Calculated properties

Within PBE+D3(BJ), ZrSeTe in P3m1 (remark: doubtful) is found to have a mean density of states in a window of roughly ±0.2 eV centred on EF of 0.266 states/eV per atom.
HfVN₂ in P4/mmm (uniaxial [100] strain of -1.2%) was studied in DFT (PBE) (remark: not the ground state), where its mean density of states in a window of roughly ±0.2 eV centred on EF equals 0.696 states/eV per atom, its mean Fermi velocity ⟨vF⟩ equals 3.669 10⁵ m/s, its spin polarization around the Fermi energy equals 48.85 %, its largest local magnetic moment (spin contribution) equals 1.322 μ_B, its energy relative to the unstrained structure equals 1.920 meV atom⁻¹ and its applied uniaxial stress (σ > 0 for tension) equals -4.648 GPa.